{"compound": "In2SeS", "system": "2D slab, isotropic in-plane strain of +1.2%", "method": "HSE06@PBE", "remark": "doubtful", "ionization energy [eV]": 6.70}
{"compound": "CsRbAgInF6", "space_group": "F-43m", "method": "PET-MAD-S 1.6 (machine-learned potential)", "bulk modulus [GPa]": 47}
{"compound": "NaSb", "space_group": "P21/c", "method": "PBEsol", "mean electron mass [m_e]": 0.25}
{"compound": "SrZrGe2Si2", "space_group": "Imm2", "method": "PBE", "density of states within about 0.2 eV of the Fermi level [states/eV per atom]": 0.367}